DFT results

formula & space group & system & functional & result \\
\hline
hafnium telluride (HfTe₄) & P4/mcc, No. 124 & - & DFT-PBEsol & density of states N(E) averaged over approximately E_F ± 0.2 eV 0.275 states/eV per atom; shear modulus (VRH average) 24.48 GPa; Hill-averaged Young's modulus 57.60 GPa; elastic tensor component C11 79.59 GPa; elastic tensor component C12 16.26 GPa; elastic tensor component C13 6.62 GPa \\
Pd-Ni compound PdNi₅ & P-3m1, No. 164 & (11-20) surface plane, d_slab = 7.6 Å & DFT-HSE06 & density of states N(E) averaged over approximately E_F ± 0.2 eV 0.234 states/eV per atom; spin polarization near the Fermi level 11.55 %; largest atomic spin magnetic moment 1.181 μ_B \\
Sc-Co-Zn compound Sc₂Co₂Zn & Immm, No. 71 & (100) surface plane, d_slab = 9.8 Å & MGGAC & density of states N(E) averaged over approximately E_F ± 0.2 eV 0.712 states/eV per atom \\
Hf₄CN(010) slab & Cmmm, No. 65 & d_slab = 7.5 Å & DFT (LDA) & density of states N(E) averaged over approximately E_F ± 0.2 eV 0.847 states/eV per atom \\
strontium lanthanum cobalt hydride (SrLaCoH₆) & F-43m, No. 216 & (110) surface plane, d_slab = 7.7 Å & DFT-HSE06 & density of states N(E) averaged over approximately E_F ± 0.2 eV 0.097 states/eV per atom; spin polarization near the Fermi level 100 %; largest atomic spin magnetic moment 1.399 μ_B \\
Sc-Ag-Ga compound Sc₂Ag₃Ga₂ & Cmmm, No. 65 & (100) surface plane, d_slab = 10.3 Å & DFT-HSE06 & density of states N(E) averaged over approximately E_F ± 0.2 eV 0.459 states/eV per atom \\
Ni-Au-Zn compound Ni₆AuZn₅ & P2/m, No. 10 & (001) surface plane, d_slab = 6.2 Å & BEEF-vdW & density of states N(E) averaged over approximately E_F ± 0.2 eV 0.753 states/eV per atom \\
tungsten titanium vanadium carbide (WTi₂VC₄) & - & (11-20) film, approximately 8 Å thick, with Nb on the outermost Ti sites & DFT-PBEsol & density of states N(E) averaged over approximately E_F ± 0.2 eV 0.506 states/eV per atom \\